First-principles data

| Formula | Space group | Method | VB1–VB2 splitting [eV] |
|---|---|---|---|
| Sr2HfSnO6 | P21/c | r²SCAN | 0.00 |
| CsSnF3 | Pnma | r²SCAN | 0.00 |
| NbRuCuSn | F-43m, cubic | r²SCAN | 0.00 |
| CsAgHfSe3 | P21/m, monoclinic | r²SCAN+rVV10 | 0.31 |